Simulation summary

low-cristobalite SiO2(101) with 4.9 single silanol groups per square nanometre, reaction O-V(NMe2)3* → O-VH(NMe2)2* + MeN=CH2 (β-hydride elimination; following O-H* + V(NMe2)4 → O-V(NMe2)3* + HNMe2; the grafted V is bonded to one O of the surface), lateral cell area of 1.63 nm²; ωB97M-V//r²SCAN+rVV10 (remark: not checked against measurements; the reference surface isn't in its lowest form); desorption energy of the volatile product: 0.85 eV